{"compound": "wurtzite ZnO with Li on 4.17% of the cation sites and B on 4.17% of the cation sites", "system": "stress-free, one quasi-random Zn44Li2B2O48 cell, uniform polarization reversal through the layered hexagonal structure", "method": "r²SCAN+rVV10", "mean anion displacement relative to the cations [Å]": 1.242, "average dynamical charge per anion along the switching path [e]": -2.00}
{"compound": "A-lanthanum(III) oxide", "system": "N-on-O substitution (N_{O}), net spin 0 μB at charge +5 and 1 μB at charge +4", "method": "hybrid DFT (HSE06)", "remark": "an unsure charge correction", "(5+/4+) CTL above the VBM [eV]": 1.06, "(5+/4+) CTL below the CBM [eV]": 4.17}